unsupported 8-cation-layer ZrO<sub>2</sub> (112) slab cleaved from the tetragonal P42/nmc phase, indexed on a 3.6 × 3.6 × 5.2 Å cell, with 1 × (O replaced by NH) on each face per 37 Å² cell by HSE06 on r2SCAN+rVV10 geometries (remark: not checked against measurements; it may have no barrier to the lower form; only metastable) -> surface energy (mean of both faces, relative to the crystal and free NH3 and H2O at 0 K) 1.99 J/m2, energy relative to the bulk monoclinic (P21/c) phase and free NH3 and H2O at 0 K 669.8 meV per cation, energy change from the bare film (per O replaced by NH, taking up NH3 and giving off H2O, negative if favorable) 0.897 eV
vacuum-separated HfO<sub>2</sub> (100) slab containing 6 cation planes and constructed from the non-centrosymmetric orthorhombic structure (space group Pca2_1), polar axis c, with 1 HCl taken up on each face per 25 Å² cell by r2SCAN+rVV10 (remark: not checked against measurements) -> surface energy (mean of both faces, relative to the crystal and free HCl at 0 K) 0.86 J/m2, energy relative to the bulk monoclinic (P21/c) phase and free HCl at 0 K 271.2 meV per cation, energy of the crystal that it was cut from relative to the bulk monoclinic (P21/c) phase 44.8 meV per cation, energy change from the bare film (per HCl taken up, negative if favorable) -1.774 eV
freestanding rutile-type TiO<sub>2</sub> (P42/mnm) nanosheet with (101) faces and a thickness of 7 cation layers, bare by LDA on r2SCAN+rVV10 geometries (remark: not checked against measurements) -> surface energy (mean of both faces) 1.39 J/m2, magnitude of the difference between its faces' vacuum levels 0.01 eV
free-standing Hf<sub>0.5</sub>Zr<sub>0.5</sub>O<sub>2</sub> slab (parent phase: non-polar orthorhombic Pbcn, orientation: (110), cation layers: 6), indexed on a 5.0 × 5.7 × 5.2 Å cell, Hf and Zr in alternate planes, bare by LDA on r2SCAN+rVV10 geometries (remark: not checked against measurements) -> surface energy (mean of both faces) 1.57 J/m2, energy relative to the bulk monoclinic (P21/c) phase 514.5 meV per cation, energy of the crystal that it was cut from relative to the bulk monoclinic (P21/c) phase 194.3 meV per cation, magnitude of the difference between its faces' vacuum levels 0.01 eV
Pt<sub>2</sub>Si in I4/mmm, #139, (101)-oriented surface, outer planes as cut: Pt/Si/Pt/Pt at depths of 0.0/0.8/1.7/3.3 Å, axes: 4.0 × 4.0 × 6.0 Å by RPBE//rev-vdW-DF2 (remark: not checked against measurements) -> surface energy 1.08 J/m2
substrate-free film of 3 cation layers cut parallel to (0001) from a wurtzite-type ZnO crystal (P63mc), 2×2 cell, with 2 × (OH⁻ added on the positive face and H⁺ added on the negative face) per 36 Å² cell by r2SCAN on r2SCAN+rVV10 geometries (remark: not checked against measurements) -> surface energy (mean of both faces, relative to the crystal and free H2O at 0 K) 0.49 J/m2, energy relative to the bulk wurtzite (P63mc) phase and free H2O at 0 K 184.2 meV per cation
CuAl2 in I4/mcm, (001) surface, outer planes as cut: Cu2/Al4/Cu2/Al4 at depths of 0.0/1.2/2.4/3.7 Å, axes: 6.0 × 6.0 × 4.9 Å by RPBE//rev-vdW-DF2 (remark: not checked against measurements) -> surface energy (at mid-range chemical potentials) 1.53 J/m2
NiAl in Pm-3m, #221, (2 -1 1) face, unreconstructed, vicinal to Al-ended (100), second lowest-energy edge termination in PBEsol at midway chemical potentials, whose least coordinated atom is Ni with 8 neighbours, with 1 fewer Al atom per period than the crystal and its terraces would have by r2SCAN+rVV10 on rescaled PBEsol geometries (remark: not checked against measurements) -> surface energy (chemical potentials midway between the pure elements' limits) 2.42 J/m2
freestanding Al<sub>2</sub>O<sub>3</sub> thin film with (001) surfaces and 6 cation layers derived from the bulk θ structure (C2/m), indexed on a 11.8 × 2.9 × 5.6 Å cell, bare by r2SCAN on r2SCAN+rVV10 geometries (remark: not checked against measurements; it may have no barrier to the lower form; only metastable) -> surface energy (mean of both faces) 2.50 J/m2, energy relative to the bulk α (corundum, R-3c) phase 499.8 meV per cation, magnitude of the difference between its faces' vacuum levels 0.00 eV
CoSi<sub>2</sub>, (132)-oriented surface, fluorite structure, unreconstructed, terrace ending in a whole Si-Co-Si layer, vicinal to (111), lowest-energy edge termination in PBEsol at midway chemical potentials, whose least coordinated atom is Si with 5 neighbours, with 1 more Si atom per period than the crystal and its terraces would have by r2SCAN+rVV10 on rescaled PBEsol geometries (remark: not checked against measurements) -> surface energy (chemical potentials midway between the pure elements' limits) 2.23 J/m2
6-cation-layer CeO<sub>2</sub>(100) slab (fluorite, Fm-3m) in vacuum, with 4 H2O taken up on each face per 29 Å² cell by LDA on r2SCAN+rVV10 geometries (remark: the same calculation in r2SCAN+rVV10 missed its lab check) -> surface energy (mean of both faces, relative to the crystal and free H2O at 0 K) -1.41 J/m2, energy change from the bare film (per H2O taken up, negative if favorable) -1.527 eV
PtSi in Pnma, #62, (201)-oriented surface, outer planes as cut: Pt/Si/Si/Pt at depths of 0.0/0.3/0.6/0.9 Å, axes: 5.7 × 3.6 × 6.0 Å by RPBE//rev-vdW-DF2 (remark: not checked against measurements) -> surface energy 1.27 J/m2